r2SCAN molecular dynamics run on initially bare Al(111), then modified (added F: 4.8 per nm²), recoil ejection of F from the surface, kick along the outward normal to the F atom, which has 1 F-Al bond to the surface and is outermost, 0.83 nm² cell at 0 K, one trajectory after a recoil of 8.143 eV finished: backward pull on the F atom 6.19 fs into the trajectory = 4.73 eV/Å, backward pull on the F atom 13.65 fs into the trajectory = 3.58 eV/Å, backward pull on the F atom 21.34 fs into the trajectory = 2.60 eV/Å, backward pull on the F atom 32.72 fs into the trajectory = 1.03 eV/Å, backward pull on the F atom 46.11 fs into the trajectory = 0.40 eV/Å, backward pull on the F atom 58.33 fs into the trajectory = 0.24 eV/Å
r2SCAN molecular dynamics run on AlN (10-10) bearing one F on every topmost Al atom and one H on every topmost N atom, recoil ejection of F from the surface, PKA: outermost F with 1 F–Al bond to the surface, E_PKA = 7.99 eV, direction: outward normal, cell: 0.93 nm², temperature: 0 K, one trajectory finished: backward pull on the F atom 6.2 fs into the trajectory = 4.05 eV/Å, backward pull on the F atom 13.44 fs into the trajectory = 3.50 eV/Å, backward pull on the F atom 20.64 fs into the trajectory = 2.68 eV/Å, backward pull on the F atom 31.14 fs into the trajectory = 1.62 eV/Å, backward pull on the F atom 44.64 fs into the trajectory = 0.84 eV/Å, backward pull on the F atom 59.64 fs into the trajectory = 0.43 eV/Å